DFT results

| Compound | System | Method | Remark | Quadrupole coupling C_Q of ⁶⁷Zn [MHz] | Field-gradient asymmetry η |
|---|---|---|---|---|---|
| amorphous InGaZnO4 (cooled at 270 K/ps) | Zn atom (neighbours O at 1.83, 1.88 and 1.97 Å; nearest metal Zn at 2.80 Å; 2.24 Å from the defect) at interstitial H (charge +1; as a hydroxyl; nearest metals Zn at 2.2 Å, Ga at 2.4 Å, Zn at 2.6 Å, Zn at 2.7 Å and In at 2.7 Å) | LAK on r²SCAN geometries | such values missed their lab check; a learned potential made the glass | 50.0 | 0.59 |